formula; theory; remark; result
vapor-phase oxidative addition (OA) step RhCl(PF3) + SiHCl3 → RhH(SiCl3)Cl(PF3); collision theory for hard spheres 5 Å across; "not checked against measurements; no saddle was found, and the real rate may be far lower; needs a change of spin, so may be far slower; another path, which needs no crossing of spins, may set the rate; may be far slower at low pressure"; "upper limit of log10 of the reaction rate constant in cm³ per molecule per second (S = 0 pathway, 100 °C, P → ∞) -9.6; upper limit of log10 of the reaction rate constant in cm³ per molecule per second (S = 0 pathway, 200 °C, P → ∞) -9.6; upper limit of log10 of the reaction rate constant in cm³ per molecule per second (S = 0 pathway, 300 °C, P → ∞) -9.5; upper limit of log10 of the reaction rate constant in cm³ per molecule per second (S = 0 pathway, 400 °C, P → ∞) -9.5"
ligand redistribution ZrHF3(g) + BH3(g) → ZrH2F2(g) + BH2F(g); collision-limit rate theory on r2SCAN-D4//ωB97X-D3(BJ); "not checked against measurements; no saddle was found, and the real rate may be far lower; the pair may be trapped as a complex"; "upper bound on log10 k_HPL at 100 °C (k in cm³/molecule/s) -20.8; upper bound on log10 k_HPL at 200 °C (k in cm³/molecule/s) -18.2; upper bound on log10 k_HPL at 300 °C (k in cm³/molecule/s) -16.5; upper bound on log10 k_HPL at 400 °C (k in cm³/molecule/s) -15.3"